Computed values

PBE run on monoclinic CSi5 [C2/m, #12] finished: average distance d_avg from C to the 4 nearest atoms = 1.899 Å